formula  space group  functional  result
MnPPd$_{5}$  P4/mmm  PET-OMat-S (machine-learned potential)  G$_{H}$ 56.28 GPa; VRH Young's modulus 150.1 GPa; elastic stiffness constant C$_{11}$ 208.5 GPa; elastic stiffness constant C$_{12}$ 137.7 GPa; elastic stiffness constant C$_{13}$ 107.7 GPa; elastic stiffness constant C$_{33}$ 227.6 GPa
Mg$_{3}$S$_{4}$TeZn$_{2}$  P1  DFT-LDA  volume 22.5 Å3/atom